Simulation summary

Q: What does DFT-r2SCAN give for Ca3AgIn (Cmcm)?
A: The 450 nm reflectance is 37 %, the 550 nm reflectance is 61 %, the 633 nm reflectance is 74 % and the 650 nm reflectance is 75 %.

Task: estimate the DFT-HSE06 result for MnScInBr6 (P312).
Answer: calculated band gap 3.0 eV

Task: estimate the DFT-r2SCAN result for Cu2MgO4 (Imma).
Answer: volume per atom 10 Å³ per atom

Task: estimate the r2SCAN with spin–orbit coupling result for ZnAuF5 (P-1).
Answer: energy separation of the spin-split valence bands 0.00 meV, α (VB spin splitting) 0.00 eV Å, conduction-band spin splitting 0.00 meV and spin-splitting coefficient αCB 0.00 eV Å